Simulation summary

r2SCAN+rVV10 predicts that AsH3 adsorbed on SiO2 (amorphous, dried, strained exposed Si, 1.4 free OH/nm²) (1.45 nm² cell) (remark: one patch of a glass that a learned potential made; the slab has a lower form) has a closest As···Si contact, As of the molecule to Si of the surface of 2.50 Å and a net charge of the adsorbed molecule by Bader charge analysis of 0.13 e. r2SCAN+rVV10 gives AsH3 adsorbed on bare Si(100), with buckled dimers (p(2×2)) (1.18 nm² cell) a closest As···Si contact, As of the molecule to Si of the surface of 2.42 Å.